According to r2SCAN+rVV10 shifted to the HSE06 gap, Fr2PdPo2 [Immm, No. 71] has a direct absorption at 589 nm of 37 per μm. According to r2SCAN, WNiIr [Imm2, No. 44] has a field gradient's asymmetry (W) of 0.46. At the r2SCAN with spin–orbit coupling level, VFe14Ga [Cmmm, No. 65] shows a magnetic anisotropy constant of 0.48 MJ/m³, a magnetic anisotropy energy of 0.038 meV per magnetic atom, a magnetic anisotropy field of 0.59 T, a magnetic hardness parameter of 0.38 and a bound on the energy product of 690 kJ/m³. At the r2SCAN with spin–orbit coupling level, VRhPt6 [P4/mmm, No. 123] shows a magnetic anisotropy constant of -1.59 MJ/m³ and a magnetic anisotropy energy of -1.2 meV per magnetic atom. At the r2SCAN level, V4CrMn5 [P4/mmm, No. 123] shows an energy above hull of 6 meV/atom. According to r2SCAN+rVV10, trigonal silica(10-10)/hexagonal barium nickelate (10-10) has a shortest distance across of 1.69 Å and an interface dipole of 4.38 eV. According to r2SCAN with HSE06 band edges, antisite Ba on the In sublattice (BaIn) in brownmillerite barium indate (4b position, fractional coordinates 0.25, 0.56, 0.03, optimal growth conditions for forming the defect) (remark: further charges may be stable) has a formation energy with Fermi level in mid gap of 1.34 eV. At the r2SCAN level, Mn2PtAuSb2 [R3m] shows a field gradient Vzz (Pt) of 0.92 ×10²¹ V/m², a field gradient's asymmetry (Pt) of 0.00, a field gradient Vzz (Au) of -0.31 ×10²¹ V/m², a field gradient's asymmetry (Au) of 0.00, a quadrupole coupling size (Au) of 4.09 MHz and a highest NQR line (Au) of 2.04 MHz. At the r2SCAN level, Ba7Ag2Au2 [Imm2] shows a field gradient Vzz (Au) of -10.6 ×10²¹ V/m², a field gradient's asymmetry (Au) of 0.69, a quadrupole coupling size (Au) of 141 MHz and a highest NQR line (Au) of 75.6 MHz. According to r2SCAN+rVV10 shifted to the HSE06 gap, Ba2Te3 [P-1, No. 2] has a computed onset above band gap of 0.36 eV and a direct absorption at 589 nm of 20 per μm. According to r2SCAN+rVV10, Ag2Hg2I3 [C2/m] has a field gradient Vzz (Hg) of 15.8 ×10²¹ V/m², a field gradient's asymmetry (Hg) of 0.09, a quadrupole coupling size (Hg) of 148 MHz and a highest NQR line (Hg) of 74.2 MHz. According to r2SCAN, the 193Ir Mössbauer spectrum of Mg16IrAl12 [Cm, No. 8] has a quadrupole splitting (Ir) of -2.32 mm/s, a field gradient Vzz (Ir) of -14.5 ×10²¹ V/m² and a field gradient's asymmetry (Ir) of 0.48. According to r2SCAN with HSE06 band edges, N on O's site in Zr3O3N2 [Cmcm] (site 4c at 0 0.75 0.25, in the growth that favours it most) (remark: further charges may be stable) has a formation energy with Fermi level in mid gap of 0.48 eV. At the r2SCAN+U shifted to the HSE06 gap level, EuCoF6 [P-1, No. 2] shows a refractive index at long wavelengths of 1.51, an electronic permittivity of 2.29, a refractive index at 589 nm of 1.53, a birefringence at long wavelengths of 0.034, a birefringence at 589 nm of 0.037 and a Abbe number of 45. At the r2SCAN with spin–orbit coupling level, holes in MgSb4Te7 [P-3m1, No. 164] (remark: The undoped crystal's own electrons and holes change the coefficient by 10 μV/K or more up to 10¹⁸ per cm³ at 300 K, up to 10¹⁹ at 600 K and up to 10²⁰ at 900 K, and the second set's often at heavier doping and lower temperature too. Those values, of which some even have their sign reversed, hang on the gap, and on giving electrons and holes the same relaxation time. r2SCAN can close a real gap. HSE06 gives these bands a gap of 0.12 eV) shows a Seebeck coefficient at 300 K (doping 1e+19 per cm³) of 120 μV/K, a Seebeck coefficient at 300 K (doping 1e+20 per cm³) of 63 μV/K and a Seebeck coefficient at 300 K (doping 1e+21 per cm³) of 17 μV/K. At the r2SCAN level, Y3Mg3IrCuAg [P-6, No. 174] shows a field gradient Vzz (Ir) of 29.5 ×10²¹ V/m², a field gradient's asymmetry (Ir) of 0.00, a quadrupole coupling size (Ir) of 582 MHz and a highest NQR line (Ir) of 291 MHz. According to r2SCAN with spin–orbit coupling, Co2ZrIn [P63/mmc, No. 194] has a magnetic anisotropy constant of 0.32 MJ/m³ and a magnetic anisotropy energy of 0.065 meV per magnetic atom. At the HSE06 with spin–orbit coupling level, holes in SrBi2O6 [P63/mcm, No. 193] shows a Seebeck coefficient at 300 K (doping 1e+18 per cm³) of 640 μV/K, a Seebeck coefficient at 300 K (doping 1e+19 per cm³) of 442 μV/K, a Seebeck coefficient at 300 K (doping 1e+20 per cm³) of 248 μV/K and a Seebeck coefficient at 300 K (doping 1e+21 per cm³) of 88 μV/K. At the r2SCAN level, AuAl [P21/m, No. 11] shows a lowest plasmon of 13.08 eV and a width of hyperbolic range of 0.00 eV. At the PBE0 level, an O monovacancy complexed with a Sn dopant on a Ga site (VO–SnGa) in monoclinic gallium oxide (remark: at or just beyond a band edge in HSE06) shows a transition level above valence band (+1/-1) of 4.67 eV and a transition level below conduction band (+1/-1) of 0.24 eV. According to r2SCAN, Cu2HgO [I41/amd, No. 141] has a field gradient Vzz (Hg) of 7.94 ×10²¹ V/m² and a field gradient's asymmetry (Hg) of 0.00. At the r2SCAN level, TlCoVS3 [P21/m, No. 11] shows a Neel temperature of 202 K, a mean field temperature of 585 K, a fastest magnon speed of 49 km/s and a slowest magnon speed of 6.1 km/s. According to HSE06, Na3TmBi2S6 [C2/m, No. 12] (remark: 4f levels left out) has a computed band gap with spin-orbit coupling of 2.10 eV and a computed least direct gap with spin-orbit coupling of 2.30 eV. According to r2SCAN+rVV10, SrAuScTe3 [Cmcm, No. 63] has a field gradient Vzz (Au) of 6.64 ×10²¹ V/m² and a field gradient's asymmetry (Au) of 0.54. According to r2SCAN+rVV10 with HSE06 band edges, the cubic lead titanate (100)/tetragonal AlInP2(001) [zincblende (100)] heterojunction has a valence offset (film less substrate) of -1.81 eV and a conduction offset (film less substrate) of -1.30 eV. At the r2SCAN+rVV10 with HSE06 band edges level, the hexagonal lead iodide (0001)/tetragonal tin dioxide (100) heterojunction (remark: this method missed its lab check) shows a conduction offset (film less substrate) of 1.75 eV. At the r2SCAN with HSE06 band edges level, antisite Bi on the Lu sublattice (BiLu) in LuBi3O6 [R-3, No. 148] (3a site, fractional coordinates 0, 0, 0, growth limit where the defect forms most readily) (remark: further charges may be stable) shows a formation energy with Fermi level at valence band top (charge +1) of -0.65 eV and a formation energy with Fermi level at valence band top (charge 0) of 0.47 eV. According to r2SCAN with HSE06 band edges, a Mn dopant on a Zn site (MnZn) in stannite copper zinc germanium sulfide (at the chemical potential limit most favorable to the defect) has a formation energy with Fermi level in mid gap of 0.00 eV. According to r2SCAN with spin–orbit coupling, FePt2Cu [Pmmm, No. 47] has an orbital moments (spins along b, Fe) of 0.054 μB, an orbital moments (spins along b, Pt) of 0.067 μB, an orbital moments (spins along c, Fe) of 0.074 μB, an orbital moments (spins along c, Pt) of 0.075 μB and an orbital moments (spins along c, Cu) of -0.005 μB. According to r2SCAN, amorphous Fe72W13B15 (at.%) (remark: a learned potential made the glass; the density missed its lab check) has a Young's modulus of 160.564 GPa, a mean coordination by solid-angle shells of 12.285 and a mean bond length by solid-angle shells of 2.54 Å. According to HSE06, Rb6HgF12 [R-3] has a computed band gap of 0.9 eV. At the r2SCAN with spin–orbit coupling level, NbV2S6 [C2/m] shows an orbital moments (spins along [0.14 0 1], Nb) of -0.004 μB and an orbital moments (spins along [0.14 0 1], V) of -0.022 μB.